First-principles data

Compound & Space group & Functional & Result \\
\hline
monoclinic Cu$_{2}$ZrTeS$_{2}$ & #12 & r2SCAN shifted to the HSE06 gap & computed absorption onset energy minus bandgap 0.26 eV; photon energy hν at the 10 per micron onset of direct absorption 1.73 eV; direct contribution to the absorption coefficient at 589 nm 16 per μm; ideal solar cell efficiency η (thickness L = 0.5 μm, direct absorption) 19.3 % \\
monoclinic Ba$_{7}$Ir$_{6}$O$_{19}$ & #12 & r2SCAN & bandgap pressure coefficient α$_{P}$ 1.4 meV/GPa; computed slope of E$_{g}$ versus the natural logarithm of volume -0.15 eV; computed logarithmic volume derivative of the minimum direct bandgap -0.61 eV; d(log moment)/d(log volume) 0.27; K 110 GPa \\